1. vacuum-separated Hf0.5Zr0.5O2 (001) slab containing 6 cation planes and constructed from the non-centrosymmetric orthorhombic structure (space group Pca2_1), polar axis c, Hf and Zr in alternate planes, 1×2 cell, with 2 × (OH⁻ added on the positive face and H⁺ added on the negative face), doped with 1 Si for Hf per 53 Å² cell, dopants in the outermost cation layer at the polarization's negative face: r2SCAN on r2SCAN+rVV10 geometries (remark: the same calculation in r2SCAN+rVV10 missed its lab check; includes a lasting rearrangement of the host; the doped film is only metastable with the dopants in the middle) segregation energy, E(Si at this site) − E(Si at slab center) -2.006 eV per Si
2. a free-standing (-111) film of 6 cation layers cut from monoclinic (P21/c) HfO2, 2×1 cell, bare, doped with 1 Si for Hf per 87 Å² cell, dopants in the second cation layer: r2SCAN+rVV10 (remark: this method missed its lab check) segregation energy, E(Si at this site) − E(Si at slab center) -0.155 eV per Si